{"compound": "zinc-blende GaP", "system": "Sb at the Ga position, charge 0, atom: P with 3 Ga at 2.32 to 2.36 Å and 1 Sb at 2.63 Å, 2.6 Å from the defect", "method": "PBEsol ΔSCF on r2SCAN geometries", "remark": "such values missed their lab check, which had only other elements; one k-point can split like atoms by about 0.3 eV", "P 2p core-level binding energy shift from the defect-free crystal [eV]": -0.43}
{"compound": "ZB InP", "system": "Tc at the In position, charge 0, atom: P with 1 Tc at 2.30 Å and 3 In at 2.60 Å, 2.3 Å from the defect", "method": "r2SCAN ΔSCF", "remark": "such values missed their lab check, which had only other elements; one k-point can split like atoms by about 0.3 eV", "P 2p core-level binding energy shift from the defect-free crystal [eV]": 0.14, "initial-state P 2p binding-energy shift with respect to the pristine crystal [eV]": 0.17, "final-state term of the P 2p CLS (referenced to the defect-free bulk) [eV]": -0.03}